DFT results

PET-OMat-S (machine-learned potential) predicts that ordered Mg0.4Zn0.6S0.2Se0.8 (R3m) has an elastic constant C44 of 17.45 GPa, a Poisson's ratio (Hill average) of 0.316, a longitudinal speed of sound in a polycrystal of 4.463 km/s, a transverse speed of sound in a polycrystal of 2.313 km/s and an elastic Debye temperature of 266.5 K.
PBEsol gives ordered Ga0.4Al0.6As0.4Sb0.6 (R3m) an elastic constant C44 of 28.61 GPa, a Poisson's ratio (Hill average) of 0.271, a Vickers hardness (empirical estimate) of 4.730 GPa, a longitudinal speed of sound in a polycrystal of 4.650 km/s, a transverse speed of sound in a polycrystal of 2.605 km/s and an elastic Debye temperature of 289.7 K.
PET-OMat-S (machine-learned potential) gives Ag3Al5 (P4/mmm) an elastic constant C44 of 26.01 GPa, a Poisson's ratio (Hill average) of 0.370, a longitudinal speed of sound in a polycrystal of 4.462 km/s, a transverse speed of sound in a polycrystal of 2.029 km/s and an elastic Debye temperature of 265.7 K.
SevenNet-0 (machine-learned potential) predicts that Hf2CrSi2 (P4/mbm) (remark: doubtful: the cell is unstable against strain in DFT) has an elastic constant C44 of 77.13 GPa, a Poisson's ratio (Hill average) of 0.342, a longitudinal speed of sound in a polycrystal of 4.910 km/s, a transverse speed of sound in a polycrystal of 2.405 km/s and an elastic Debye temperature of 318.4 K.
PBEsol predicts that ordered SnS0.2Se0.8 (I4/mmm) has an elastic constant C44 of 16.69 GPa, a Poisson's ratio (Hill average) of 0.274, a longitudinal speed of sound in a polycrystal of 4.005 km/s, a transverse speed of sound in a polycrystal of 2.234 km/s and an elastic Debye temperature of 250.8 K.
EAM (force field) predicts that Zr2TiAu (P4/mmm) has an elastic constant C44 of 45.09 GPa, a Poisson's ratio (Hill average) of 0.392, a longitudinal speed of sound in a polycrystal of 4.244 km/s, a transverse speed of sound in a polycrystal of 1.789 km/s and an elastic Debye temperature of 218.6 K.
PET-OMat-S (machine-learned potential) predicts that Ti2Co2Pd (P4/mbm) has an elastic constant C44 of 57.41 GPa, a Poisson's ratio (Hill average) of 0.343, a longitudinal speed of sound in a polycrystal of 5.623 km/s, a transverse speed of sound in a polycrystal of 2.746 km/s and an elastic Debye temperature of 385.0 K.
MACE-MPA-0 (machine-learned potential) gives NiAgCu5 (R3m) an elastic constant C44 of 40.39 GPa, a Poisson's ratio (Hill average) of 0.338, a longitudinal speed of sound in a polycrystal of 4.624 km/s, a transverse speed of sound in a polycrystal of 2.289 km/s and an elastic Debye temperature of 326.6 K.
PBEsol gives MgScRhZn (F-43m) an elastic constant C44 of 55.72 GPa, a Poisson's ratio (Hill average) of 0.340, a longitudinal speed of sound in a polycrystal of 5.035 km/s, a transverse speed of sound in a polycrystal of 2.479 km/s and an elastic Debye temperature of 327.2 K.
PET-OMat-S (machine-learned potential) gives Ti4PdAu (P4/mmm) an elastic constant C44 of 83.74 GPa, a Poisson's ratio (Hill average) of 0.358, a longitudinal speed of sound in a polycrystal of 4.762 km/s, a transverse speed of sound in a polycrystal of 2.236 km/s and an elastic Debye temperature of 293.0 K.
MACE-MPA-0 (machine-learned potential) predicts that Co4NiCu2 (R3m) has an elastic constant C44 of 72.65 GPa, a Poisson's ratio (Hill average) of 0.296, a longitudinal speed of sound in a polycrystal of 5.843 km/s, a transverse speed of sound in a polycrystal of 3.146 km/s and an elastic Debye temperature of 467.1 K.
PBEsol gives ordered In0.5Ga1.5NAs (R3m) an elastic constant C44 of 30.48 GPa, a Poisson's ratio (Hill average) of 0.302, a Vickers hardness (empirical estimate) of 6.024 GPa, a longitudinal speed of sound in a polycrystal of 4.894 km/s, a transverse speed of sound in a polycrystal of 2.604 km/s and an elastic Debye temperature of 332.3 K.
SevenNet-0 (machine-learned potential) gives SrNi2F6 (P-31m) an elastic constant C44 of 32.45 GPa, a Poisson's ratio (Hill average) of 0.343, a longitudinal speed of sound in a polycrystal of 5.059 km/s, a transverse speed of sound in a polycrystal of 2.476 km/s and an elastic Debye temperature of 341.1 K.
Stillinger-Weber (force field) gives CdZn5Se4Te2 (P31m) an elastic constant C44 of 29.18 GPa, a Poisson's ratio (Hill average) of 0.300, a longitudinal speed of sound in a polycrystal of 4.542 km/s, a transverse speed of sound in a polycrystal of 2.428 km/s and an elastic Debye temperature of 274.2 K.
PBEsol predicts that RbFeO6I (P312) has an elastic constant C44 of 13.95 GPa, a largest spin moment on one atom of 1.638 μB, a Poisson's ratio (Hill average) of 0.294, a longitudinal speed of sound in a polycrystal of 4.616 km/s, a transverse speed of sound in a polycrystal of 2.493 km/s and an elastic Debye temperature of 332.8 K.
PET-OMAD-S (machine-learned potential) gives Ca4Sb2N (I4/mmm) an elastic constant C44 of 15.99 GPa, a Poisson's ratio (Hill average) of 0.277, a longitudinal speed of sound in a polycrystal of 4.577 km/s, a transverse speed of sound in a polycrystal of 2.542 km/s and an elastic Debye temperature of 286.9 K.